First-principles data

[HSE06] MnCd4S4Se(100) (I-4), 13.8-Å-thick slab: surface energy = 0.75 J/m2
[PBEsol] intermetallic Sc2AgGa(110) (P4/mmm), 9.3-Å-thick slab: surface energy = 1.34 J/m2
[r2SCAN] intermetallic MgPd2Ga(110) (Fm-3m), 6.5-Å-thick slab: surface energy = 1.12 J/m2
[HSE06] ScNi3Ga2 (P63/mmc), (10-10) surface, 3.5 Å film (remark: doubtful: it includes the strain energy of another functional's geometry): surface energy = 1.90 J/m2